Calculations on the reaction SiCl3* + H* → SiCl2* + HCl(g) (elimination from an adsorbed fragment; the group's Cl leaves with the other site's H) at neighbouring atoms of two dimers in one row (Si-SiCl3 and Si-H) on Si(001)-(2×1) with all other surface sites capped by H (surface cell area 2.36 nm²) with r2SCAN+rVV10 (remark: not checked against measurements) yield a reaction energy to the separated products at the best site found of 2.11 eV.